DFT results

zinc-blende Ge0.5Si0.5 [No. 216], Sr-for-Si substitution
functional: DFT-HSE06
shortest Sr–Ge bond length, q = +1: 2.80 Å
Sr displacement from the ideal lattice site, charge state +1: 1.23 Å
shortest Sr–Ge bond length, q = 0: 2.79 Å
Sr displacement from the ideal lattice site, charge state 0: 1.23 Å
shortest Sr–Ge bond length, q = -1: 2.80 Å
Sr displacement from the ideal lattice site, charge state -1: 1.22 Å